{"formula": "NiCu2", "sg": "Cmcm, #63", "xc": "DFT (PBEsol)", "bulk modulus [GPa]": 189}
{"formula": "quaternary Heusler MnFeCoGa", "case": "-0.75% biaxial strain in the (001) plane", "xc": "DFT (PBEsol)", "average DOS within approximately ±0.2 eV of the Fermi level [states/eV per atom]": 1.005, "mean magnitude of the group velocity on the Fermi surface [10⁵ m/s]": 1.051, "DOS spin polarization near EF [%]": 90.53, "largest local spin magnetic moment μ_spin [Bohr magnetons]": 2.418, "strain energy per atom [meV per atom]": 0.364, "average in-plane stress (tensile positive) [GPa]": -0.763}
{"formula": "NiAs-type ScTe", "sg": "P63/mmc", "case": "+1.5% shear strain between [1-100] and [11-20]", "xc": "MS0", "remark": "doubtful", "mean magnitude of the group velocity on the Fermi surface [10⁵ m/s]": 3.260}
{"formula": "Mn2RuGa3", "sg": "P4/mmm, #123", "xc": "r2SCAN meta-GGA", "density [g/cc]": 8.201, "mean NN distance [angstrom]": 2.623, "a-axis lattice constant [angstrom]": 3.020, "cell parameter along the c axis [angstrom]": 18.66, "average Ru-site bond length (12 nearest neighbors) [angstrom]": 2.720}